When [Ta(C2H4NO2)(OH)4] in water (distorted octahedral, singlet, ligand bound by 1 O on N and 1 carbonyl O, protonated at amide N; ligand, in any protonation state: acetohydroxamate) is calculated with ωB97M-V/SMD//B3LYP-D4 with no outer waters, the Wiberg bond order from Ta to the ligand's O on N is 0.51, the Wiberg bond order from Ta to the ligand's carbonyl O is 0.45, the lowest Ta–OH Wiberg bond index is 0.83 and the Ta–OH Wiberg bond order (highest value) is 0.97.